Computed values

GeSi2C2Sn (space group #119), neutral Ge antisite on the Si site (Ge_Si), 30-atom supercell
functional: DFT-LDA
electronic density of states near the Fermi level (within about 0.4 eV): 0.125 states/eV per atom

TaAsBr (space group R3m), sheet, 3 layers
functional: PBE+D3(BJ)
average nearest-neighbour interatomic distance: 2.606 Å
geometric thickness (center to center of the outermost atoms): 16.08 Å
mean interlayer spacing ⟨d⟩: 6.316 Å

Y4SeSTe4 (100) surface (space group #44), film thickness 4.4 Å
functional: r2SCAN meta-GGA
conduction band minimum below the vacuum level: 4.98 eV

HfSSe (space group #156), neutral S monovacancy (V_S), +1.5% biaxial (0001) strain, 27-atom supercell, elemental reference states
functional: DFT-LDA
remark: doubtful: it includes the strain energy of another functional's geometry
energy of formation: 3.80 eV